Simulation summary

Fm-3m Cu(111) on R-3m RbLaO2(0001) by r²SCAN+rVV10 with HSE06 band edges (remark: this method failed a lab check: a barrier's change between two metals on one substrate) => φ$_{Bn}$ 4.05 eV, φ$_{Bp}$ 0.692 eV
P-6m2 MoP(10-10) on P21/c LaVO4(010) by r²SCAN+rVV10 with HSE06 band edges (remark: this method failed a lab check: a barrier's change between two metals on one substrate) => φ$_{Bn}$ 1.27 eV, φ$_{Bp}$ 3.85 eV
film of cubic HfB$_{12}$ (100) on monoclinic TaON (100) by r²SCAN+rVV10 with HSE06 band edges (remark: this method failed a lab check: a barrier's change between two metals on one substrate) => φ$_{Bn}$ 0.314 eV, φ$_{Bp}$ 2.76 eV
film of bcc Nb (110) on tetragonal InGaAs$_{2}$ (112) [zincblende (110)] by r²SCAN+rVV10 with HSE06 band edges (remark: this method failed a lab check: a barrier's change between two metals on one substrate) => φ$_{Bn}$ -0.140 eV, φ$_{Bp}$ 0.699 eV
film of rhombohedral Ti$_{5}$Al$_{2}$C$_{3}$ (0001) on trigonal HfS$_{2}$ (0001) by r²SCAN+rVV10 with HSE06 band edges (remark: this method failed a lab check: a barrier's change between two metals on one substrate) => φ$_{Bn}$ 0.242 eV, φ$_{Bp}$ 1.60 eV
film of cubic ZrN (100) on ferroelectric orthorhombic ZrO$_{2}$ (100) by r²SCAN+rVV10 with HSE06 band edges (remark: this method failed a lab check: a barrier's change between two metals on one substrate) => φ$_{Bn}$ 0.959 eV, φ$_{Bp}$ 4.54 eV
film of trigonal ZrTe$_{2}$ (0001) on TiO$_{2}$ (101) (P4$_{2}$/mnm) by r²SCAN+rVV10 with HSE06 band edges (remark: this method failed a lab check: a barrier's change between two metals on one substrate) => φ$_{Bn}$ 1.24 eV, φ$_{Bp}$ 2.14 eV
film of fcc Cu (100) on orthorhombic SiSe$_{2}$ (110) by r²SCAN+rVV10 with HSE06 band edges (remark: this method failed a lab check: a barrier's change between two metals on one substrate) => φ$_{Bn}$ 0.372 eV, φ$_{Bp}$ 2.28 eV
HfO$_{2}$ (100) (polar orthorhombic hafnia type)/Ag (111) interface by r²SCAN+rVV10 with HSE06 band edges => φ$_{Bn}$ 1.71 eV
film of cubic LaRu$_{2}$ (110) on rhombohedral Ga$_{2}$O$_{3}$ (01$\bar{1}$2) by r²SCAN+rVV10 with HSE06 band edges (remark: this method failed a lab check: a barrier's change between two metals on one substrate) => φ$_{Bn}$ 0.759 eV, φ$_{Bp}$ 3.88 eV
monolayer MoTe$_{2}$/Pt$_{3}$Sn (111) interface by r²SCAN+rVV10 with HSE06 band edges (remark: this method failed a lab check: a barrier's change between two contacts, against spectra) => φ$_{Bn}$ 0.661 eV, φ$_{Bp}$ 0.715 eV
TiAl on CdZnTe$_{2}$ (001) by r²SCAN with HSE06 band edges (remark: this method failed a lab check: a barrier's change between two contacts on one III–V crystal; this method failed a lab check: a barrier's change between two nitrides or other such compounds on Si or Ge) => φ$_{Bn}$ 0.760 eV, φ$_{Bp}$ 0.717 eV
film of tetragonal TaP (001) on tetragonal CdZnTe$_{2}$ (100) [zincblende (110)] by r²SCAN+rVV10 with HSE06 band edges (remark: this method failed a lab check: a barrier's change between two metals on one substrate) => φ$_{Bn}$ 0.463 eV, φ$_{Bp}$ 1.07 eV
film of hexagonal Re (0001) on tetragonal GeO$_{2}$ (100), lattice match 3 by r²SCAN+rVV10 with HSE06 band edges (remark: this method failed a lab check: a barrier's change between two metals on one substrate) => φ$_{Bn}$ 0.102 eV, φ$_{Bp}$ 3.65 eV
film of fcc Cu (110) on monoclinic MgMoO$_{4}$ (010) by r²SCAN+rVV10 with HSE06 band edges (remark: this method failed a lab check: a barrier's change between two metals on one substrate) => φ$_{Bn}$ 0.950 eV, φ$_{Bp}$ 4.17 eV
film of hexagonal NbSe$_{2}$ (0001) on hexagonal AlN (10$\bar{1}$0) by r²SCAN+rVV10 with HSE06 band edges (remark: this method failed a lab check: a barrier's change between two metals on one substrate) => φ$_{Bn}$ 3.46 eV, φ$_{Bp}$ 2.19 eV
C2/m NbSb2(20-1) on P-3m1 SrMg2N2(10-11), fit 2 by r²SCAN+rVV10 with HSE06 band edges (remark: this method failed a lab check: a barrier's change between two metals on one substrate) => φ$_{Bn}$ 2.07 eV, φ$_{Bp}$ 0.873 eV
P63/mmc ZrNi3(10-10) on P4/nmm AgLaOS(103) by r²SCAN+rVV10 with HSE06 band edges (remark: this method failed a lab check: a barrier's change between two metals on one substrate) => φ$_{Bn}$ 0.537 eV, φ$_{Bp}$ 1.86 eV
film of tetragonal HfSiS (001) on cubic BP (110) by r²SCAN+rVV10 with HSE06 band edges (remark: this method failed a lab check: a barrier's change between two metals on one substrate) => φ$_{Bn}$ 0.987 eV, φ$_{Bp}$ 0.963 eV
Zr on CdS (10$\bar{1}$0) by r²SCAN with HSE06 band edges (remark: this method failed a lab check: a barrier's change between two contacts on one III–V crystal; this method failed a lab check: a barrier's change between two nitrides or other such compounds on Si or Ge) => φ$_{Bn}$ 0.0521 eV, φ$_{Bp}$ 2.11 eV
monolayer SnSe/Tl (0001) interface by r²SCAN+rVV10 with HSE06 band edges (remark: this method failed a lab check: a barrier's change between two contacts, against spectra) => φ$_{Bn}$ 0.441 eV, φ$_{Bp}$ 1.10 eV
film of hexagonal LaGa$_{2}$ (10$\bar{1}$1) on hexagonal CuAlO$_{2}$ (10$\bar{1}$0) by r²SCAN+rVV10 with HSE06 band edges (remark: this method failed a lab check: a barrier's change between two metals on one substrate) => φ$_{Bn}$ 1.07 eV, φ$_{Bp}$ 2.43 eV
film of orthorhombic Cr$_{3}$C$_{2}$ (001) on tetragonal InGaSb$_{2}$ (100) [zincblende (110)], lattice match 2 by r²SCAN+rVV10 with HSE06 band edges (remark: this method failed a lab check: a barrier's change between two metals on one substrate) => φ$_{Bn}$ -0.187 eV, φ$_{Bp}$ 0.300 eV
ZrO$_{2}$ ($\bar{1}$11) (baddeleyite type)/Bi (0001) interface by r²SCAN+rVV10 with HSE06 band edges => φ$_{Bn}$ 1.57 eV
film of hexagonal Mg (0001) on rhombohedral TlErS$_{2}$ (0001) by r²SCAN+rVV10 with HSE06 band edges (remark: this method failed a lab check: a barrier's change between two metals on one substrate; 4f levels left out) => φ$_{Bn}$ 1.19 eV, φ$_{Bp}$ 0.621 eV
film of hexagonal Ti$_{2}$InN (10$\bar{1}$0) on trigonal Te (10$\bar{1}$0) by r²SCAN+rVV10 with HSE06 band edges (remark: this method failed a lab check: a barrier's change between two metals on one substrate) => φ$_{Bn}$ 0.452 eV, φ$_{Bp}$ -0.0404 eV
film of tetragonal NbP (001) on rhombohedral GaBO$_{3}$ (10$\bar{1}$4) by r²SCAN+rVV10 with HSE06 band edges (remark: this method failed a lab check: a barrier's change between two metals on one substrate) => φ$_{Bn}$ 2.25 eV, φ$_{Bp}$ 4.06 eV
film of hexagonal Cr$_{2}$AlC (0001) on rhombohedral AgInO$_{2}$ (11$\bar{2}$0), lattice match 2 by r²SCAN+rVV10 with HSE06 band edges (remark: this method failed a lab check: a barrier's change between two metals on one substrate) => φ$_{Bn}$ -0.114 eV, φ$_{Bp}$ 1.73 eV
monolayer PdSe2 on Co(10-10) by r²SCAN+rVV10 with HSE06 band edges (remark: the sheet didn't stay whole; this method failed a lab check: a barrier's change between two contacts, against spectra) => φ$_{Bn}$ 1.12 eV, φ$_{Bp}$ 1.13 eV
Fm-3m YP(100) on Fm-3m SrO(100) by r²SCAN+rVV10 with HSE06 band edges (remark: this method failed a lab check: a barrier's change between two metals on one substrate) => φ$_{Bn}$ 2.40 eV, φ$_{Bp}$ 2.38 eV
film of monoclinic TaSb$_{2}$ (001) on paraelectric BaAl$_{2}$O$_{4}$ (0001) by r²SCAN+rVV10 with HSE06 band edges (remark: this method failed a lab check: a barrier's change between two metals on one substrate) => φ$_{Bn}$ 1.34 eV, φ$_{Bp}$ 4.30 eV
P63/mmc Dy(10-10) on I-42d AgInSe2(101) by r²SCAN+rVV10 with HSE06 band edges (remark: this method failed a lab check: a barrier's change between two metals on one substrate; 4f levels left out) => φ$_{Bn}$ 0.0977 eV, φ$_{Bp}$ 0.785 eV